First-principles data

Compound	Symmetry	Functional	Formation energy from the elements [eV per atom]
monoclinic CuNiV₄O₁₂	C2	r2SCAN+U	-2.04